At the LAK on r2SCAN geometries level, β-Ga2O3 (C2/m) with Se on 2.78% of the O sites (1.6×10²¹ cm⁻³) (periodic array of neutral dopants, site beside 3 Ga (1 of them tetrahedral), at the undoped r2SCAN lattice, no spin-orbit coupling) (remark: not checked against measurements) shows a calculated mean energy of the Se p level in the gap (above the valence band edge) of 0.73 eV, a calculated bottom of the Se p level in the gap (above the valence band edge) of 0.24 eV, a calculated top of the Se p level in the gap (above the valence band edge) of 0.89 eV, an occupation of the Se p level between the VBM and CBM of 100 % and a share on Se of the Se p level in the gap of 35 %.